Calculated properties

compound & symmetry & case & functional & remark & result \\
\hline
Fr3CsBr4Cl4 & Amm2 & - & PET-MAD-S 1.6 (machine-learned potential) & - & Hill shear modulus 8.24 GPa; Hill Young's modulus EH 20.99 GPa; highest zone-center phonon frequency of the computed cell 250.4 cm^-1; mixing energy relative to FrBrCl and CsBrCl in the C2/m structure -11.66 meV per atom; Poisson's ratio (Voigt–Reuss–Hill average) 0.273; longitudinal sound velocity vl (polycrystalline) 2.485 km/s \\
B1 YN & - & uniaxially strained by +3% along [001], zero transverse strain & r2SCAN & without LO-TO splitting & highest phonon wavenumber at q = 0 (without LO–TO splitting) 214 cm^-1 \\
Y2OsAgC & No. 123 & - & PBEsol & - & bulk modulus B 129 GPa \\
MnFe2In3 & No. 65 & - & HSE06 & - & calculated energy gap 0.00 eV \\
PtNiGeSi & No. 31 & - & optB86b-vdW & - & electronic density of states near the Fermi level (within about 0.2 eV) 0.301 states/eV per atom \\
La2Zr3Zn2 & R3m & - & HSE06 & - & volume per atom 25.1 Å³/atom \\
YScGaN3 & P3m1 & - & LDA & - & volume per atom 11.3 Å³/atom \\
GeAl2O4 & No. 40 & - & PBEsol & - & static k value 8.5 \\